First-principles data

PBEsol ΔSCF on r²SCAN+rVV10 geometries run on clean (111) surface of Cu2O, surface Cu atom (bonded to O, and to N of the adsorbate; 0.6 Å below the adsorbate-free surface's top heavy atom) beside intact adsorbed aniline, coverage 0.81 per nm² (remark: its lab check passed, but had no case like this; another termination may be more stable; the surface is metastable, as it has a lower form; includes a rearrangement of the slab; less sure for a transition metal in a compound) finished: core-level Cu 2p3/2 binding-energy shift (relative to the substrate's own line) = 0.45 eV